We ran GGA-PBEsol on Hf9Ta2NbO3 (P-3m1) and found that its volume is 17.0 Å³ per atom.
We ran r2SCAN meta-GGA on Zr10Cu4InGa (Cmmm) (at 5 GPa) and found that its lattice constant a is 6.039 Å, its lattice constant b is 16.23 Å, its lattice constant c is 6.037 Å, its density is 7.585 g/cm³, its mean distance to the nearest neighbour is 2.847 Å and its shortest distance from Ga to its first shell of neighbours is 3.018 Å.
We ran GGA-PBEsol on PtCoCu6 (P4/mmm, tetragonal) (+2.4% biaxial strain in the (001) plane, other dimensions held) and found that its density of states within about 0.2 eV of the Fermi level is 0.832 states/eV per atom, its spin polarisation near the Fermi level is -59.58 %, its largest spin moment on one atom is 1.496 μB and its mean in-plane stress, positive in tension is 8.234 GPa.
We ran PET-OMat-S (machine-learned potential) on Fe6Cu3PdMn2 (P4/mmm, tetragonal) and found that its elastic constant C44 is 118.0 GPa, its Poisson's ratio (Hill average) is 0.266, its longitudinal speed of sound in a polycrystal is 5.418 km/s, its transverse speed of sound in a polycrystal is 3.058 km/s and its elastic Debye temperature is 443.5 K.
When C10H24Cu2N4O8 (P-1, triclinic) (at 2 GPa) is calculated with DFT-LDA (remark: not the ground state), the largest spin moment on one atom is 0.000 μB.
We ran GGA-PBEsol on Fe7Mn3 (P3m1) (+4.5% shear strain between [0001] and [11-20]) and found that its density of states within about 0.2 eV of the Fermi level is 1.238 states/eV per atom, its energy relative to the unstrained cell is 11.11 meV/atom and its shear stress is 7.876 GPa.
We ran GGA-PBEsol on In4GaP4Bi (R3m, rhombohedral) and found that its formation energy is -0.10 eV per atom.
We ran PBEsol+SOC on MoReIrGe (F-43m, cubic) and found that its density of states within about 0.2 eV of the Fermi level is 1.086 states/eV per atom.